Within LAK, YSc₂Au₃ intermetallic [P4/mmm] is found to have an average DOS within approximately ±0.2 eV of the Fermi level of 0.611 states/eV per atom.
silver (Ag) [Im3̄m] (pressurized to 5 GPa) was studied in HSE06, where its average DOS within approximately ±0.2 eV of the Fermi level equals 0.242 states/eV per atom and its average Fermi velocity equals 16.06 10⁵ m/s.
Within HISS, the chromium germanide Cr₇Ge [Pm3̄] (-1% isotropic strain within the (111) plane) is found to have an average DOS within approximately ±0.2 eV of the Fermi level of 0.458 states/eV per atom, a strain energy of 1.186 meV atom⁻¹ and a mean in-plane stress σ∥ (positive = tensile) of -1.835 GPa.
Ca6Cr2O [Fm-3m] was studied in r2SCAN (remark: not the ground state), where its average DOS within approximately ±0.2 eV of the Fermi level equals 0.593 states/eV per atom, its near-EF spin polarization equals -17.12 % and its largest on-site spin moment equals 4.676 μB.
Ag₅Au₂ intermetallic [I4/mmm] was studied in r2SCAN, where its average DOS within approximately ±0.2 eV of the Fermi level equals 0.270 states/eV per atom, its G_VRH equals 28.86 GPa, its Young's modulus E in the Hill approximation equals 79.89 GPa, its elastic stiffness coefficient c11 equals 159.6 GPa, its elastic stiffness coefficient c12 equals 76.09 GPa and its elastic stiffness coefficient c13 equals 106.8 GPa.
PtCo3Pd [Imm2] (on the lattice of FeCo3Pd) was studied in HSE06, where its average DOS within approximately ±0.2 eV of the Fermi level equals 0.382 states/eV per atom, its near-EF spin polarization equals -46.22 % and its largest on-site spin moment equals 2.250 μB.
CaCuAsF [P4/nmm] (+1% uniaxial strain along [100]) was studied in HSE06, where its average DOS within approximately ±0.2 eV of the Fermi level equals 0.179 states/eV per atom, its strain energy equals 0.335 meV atom⁻¹ and its uniaxial tensile stress (negative in compression) equals 0.490 GPa.
Within r2SCAN+SOC, V₂Ti₃C₃N₂ [I4/mmm] is found to have an average DOS within approximately ±0.2 eV of the Fermi level of 0.431 states/eV per atom.
the titanium vanadium boride TiVB₂ [Pmc2₁] was studied in PBEsol, where its average DOS within approximately ±0.2 eV of the Fermi level equals 0.429 states/eV per atom.
Within LDA, BaIrIn2 [Cmcm] (at 2 GPa) is found to have an average DOS within approximately ±0.2 eV of the Fermi level of 0.418 states/eV per atom.
Within r2SCAN+rVV10, VNi2S6 [C2/m] is found to have an average DOS within approximately ±0.2 eV of the Fermi level of 0.409 states/eV per atom, a near-EF spin polarization of 75.08 % and a largest on-site spin moment of 1.139 μB.
Within LDA, CaAuBi intermetallic [P6₃mc] (+3% isotropic strain within the (0001) plane) is found to have an average DOS within approximately ±0.2 eV of the Fermi level of 0.189 states/eV per atom.